First-principles data

Crystal & Symmetry & System & Method & Electronic DOS in a window of about ±0.2 eV centered on the Fermi energy [states/eV per atom] & Energy relative to the unstrained structure [meV per atom] & Tension-positive uniaxial stress [GPa] \\
\hline
D022 VAl3 & I4/mmm & +1.6% uniaxial strain along [100], other dimensions held & HSE06 & 0.147 & 2.789 & 3.827 \\